First-principles data

NiCu3O6 (Cmmm), N substituting for O (4-fold site), 1 in 18 by PBEsol+DMFT (remark: doubtful: the cell's symmetry or starting geometry may have kept it from a lower structure) → long-time d-shell moment in the paramagnet (maximum over sites) 0.537 μ_B, largest instantaneous d-shell magnetic moment 1.336 μ_B
MoReS4 (Pc), sheet, 1 layer by optB88-vdW → formation energy from the elements -0.7 eV atom⁻¹
tetragonal Ba3 O7 Rh2 (I4/mmm, No. 139), neutral Ba vacancy (V_Ba) (12-fold site), 24-atom supercell, referenced to the pure elements by PBEsol (remark: doubtful) → defect formation energy 7.1 eV
scheelite-type BaMoO4 (I41/a), Na substituting for Ba, 1 in 4 by PBEsol → substitutional energy 5.8 eV
monoclinic Ag1 Bi1 Se3 Sr1 (P2₁/m, No. 11), Sn-for-Bi substitution (Sn_Bi), 1 out of 4 by r2SCAN → substitutional energy 0.5 eV
tetragonal As1 Fe2 Ni1 (I4̄, No. 82) by r2SCAN → magnetic moment per atom 1.2 Bohr magnetons per atom
monoclinic Bi1 In1 Na2 Se4 (P2/m, No. 10) by vdW-DF-cx (remark: doubtful: it includes the strain energy of another functional's geometry) → formation energy from the elements -0.8 eV atom⁻¹
orthorhombic Hf1 N1 Ti2 (Cmmm, No. 65) by PBEsol (remark: without LO-TO splitting) → ω_max(Γ) 663 cm⁻¹
rhombohedral Ba3 Ni1 O4 (R3̄c, No. 167), W-for-Ni substitution (W_Ni), 1 out of 4 by HSE06 → calculated energy of the lowest unoccupied state relative to the highest occupied state 0.738 eV, net magnetic moment of the simulation cell (spin only) 6 μ_B, max. atomic spin moment ms 1.480 μ_B
monoclinic Lu₂O₃ (C2/m, No. 12), neutral interstitial Lu (Luᵢ), 30-atom cell, Lu-rich growth conditions by rev-vdW-DF2 (remark: doubtful: it includes the strain energy of another functional's geometry) → defect formation energy 5.9 eV
Cu5Al4 (I4/mmm) by HISS → DOS near EF (about ±0.2 eV) 0.203 states/eV per atom
tetragonal Hf1 N2 W3 (P4mm, No. 99), neutral N vacancy (V_N) (next to 4 Hf and 2 W), 24-atom supercell, referenced to the pure elements by MACE-MPA-0 (machine-learned potential) → defect formation energy 2.4 eV
F6 K1 Pt1, thin film exposing the (112̄0) face, around 7 Å in thickness by TASK → WF 8.8 eV
tetragonal Ba1 Ge3 Pt1 (I4mm, No. 107), (100) slab, 4.6 Å thick film by HSE06 → WF 3.7 eV
Cs2LiBiCl6 (Fm-3m), Zr substituting for Bi, 1 in 4 by r2SCAN → substitutional energy -3.0 eV
Ti2Cr2AlC3 (P63/mmc) by SevenNet-l3i5 (machine-learned potential) → Voigt–Reuss–Hill shear modulus 89.37 GPa, Young's modulus (Voigt–Reuss–Hill average) 231.5 GPa, elastic stiffness coefficient c11 346.3 GPa, elastic stiffness coefficient c12 127.5 GPa, elastic stiffness coefficient c13 119.6 GPa, elastic stiffness coefficient c33 280.6 GPa
orthorhombic Hf2 Ir5 Pt1 (Pbam, No. 55), neutral H in an interstitial position (Hᵢ), 32-atom supercell, referenced to the pure elements by r2SCAN+SOC (remark: doubtful: it includes the strain energy of another functional's geometry) → defect formation energy 0.2 eV
rhombohedral As1 Ca1 H1 Zn1 (R3̄m, No. 166), neutral interstitial Ca (Caᵢ), 56-atom supercell, referenced to the pure elements by PBEsol → defect formation energy 1.9 eV
Cu1 Pt2 Si2 Sr1, thin film exposing the (101̄0) face, roughly 11 angstroms thick, using the ordered phase's crystallographic axes, outermost platinum atoms replaced by cobalt by PBEsol (remark: doubtful) → spin polarisation of the electronic states near the Fermi level -51.48 %
tetragonal Rh5 V4 (I4/mmm, No. 139), (110) slab, 11.3 Å thick film by r2SCAN+D3(BJ) → magnetic moment per atom 0.5 Bohr magnetons per atom
tetragonal Ca1 Ge1 Rh1 Si2 (I4mm, No. 107), (100) slab, 6.2 Å thick film by HSE06 (remark: doubtful) → DOS near EF (about ±0.2 eV) 0.290 states/eV per atom
orthorhombic Al6 Au2 Pd1 (Immm, No. 71) by HSEsol+SOC → calculated E_gap 0.0 eV
Cd5S4Se (I-4), neutral Cd vacancy (next to 4 S), 30-atom cell, from the pure elements by r2SCAN+D3(BJ) → defect formation energy 4.6 eV
tetragonal Al1 Fe2 Zn1 (P4/mmm, No. 123) by HSE06 → calculated E_gap 0.0 eV
Hf4Pd (I4/mmm), (110) surface, 6.8 Å film by r2SCAN → surface energy 1.8 J m-2
trigonal Ag2 Ca1 Se2 (P3̄m1, No. 164), (112̄0) slab, 6.4 Å thick film by r2SCAN+D4 → IP 4.9 eV
rhombohedral As1 P3 (R3, No. 146), neutral interstitial P (Pᵢ), 36-atom cell, P-rich growth conditions by PBEsol → defect formation energy 1.7 eV
orthorhombic Ba2 O5 W1 (Pnma, No. 62), Cs-for-Ba substitution (Cs_Ba) (site 1 of 2), 1 out of 8 by r2SCAN → cell parameter a 7.402 Å, length of lattice vector b 5.786 Å, length of lattice vector c 11.78 Å, mean dopant–neighbour distance over the 10 closest atoms 2.985 Å, atomic volume change ΔΩ/Ω0 2.777 %
hexagonal O1 Sc3 (P6₃/mcm, No. 193) by r2SCAN → DOS near EF (about ±0.4 eV) 1.004 states/eV per atom
triclinic Sb2 Zn3 (P1̄, No. 2), (100) slab, 8.4 Å thick film by WC → conduction band minimum below the vacuum level 3.7 eV
tetragonal Sn1 V1 (I4/mmm, No. 139), (001) slab, 7.4 Å thick film by rMGGAC (remark: doubtful) → DOS near EF (about ±0.2 eV) 0.863 states/eV per atom
trigonal Cd2 S2 Se1 Sn1 (P3m1, No. 156), (112̄0) slab, 7.9 Å thick film by HSE06 → calculated minimum vertical band gap 1.335 eV